Calculated properties

formula	space group	method	result	measured
Cd2GeSiP4	No. 82	PET-MAD-S 1.6 (machine-learned potential)	shear modulus (Hill average) 37.02 GPa; Young's modulus (Hill average) 95.02 GPa; elastic constant C11 111.4 GPa; elastic constant C12 56.06 GPa; elastic constant C13 57.96 GPa; elastic constant C33 93.69 GPa	-
CdSnAs2	No. 115	DFT-PBEsol	shear modulus (Hill average) 22.54 GPa; Young's modulus (Hill average) 59.48 GPa; elastic constant C11 87.60 GPa; elastic constant C12 31.29 GPa; elastic constant C13 45.09 GPa; elastic constant C33 76.14 GPa	CdSnAs2 (I-42d): Young's modulus 75.3 GPa
Na3WO3F3	R3	DFT-PBEsol	shear modulus (Hill average) 25.09 GPa; Young's modulus (Hill average) 63.91 GPa; elastic constant C11 88.18 GPa; elastic constant C12 35.61 GPa; elastic constant C13 28.79 GPa	-
TaV2N3	No. 155	PET-OMat-S (machine-learned potential)	shear modulus (Hill average) 227.8 GPa; Young's modulus (Hill average) 558.5 GPa; elastic constant C11 631.2 GPa; elastic constant C12 189.7 GPa; elastic constant C13 154.5 GPa; elastic constant C33 804.8 GPa	-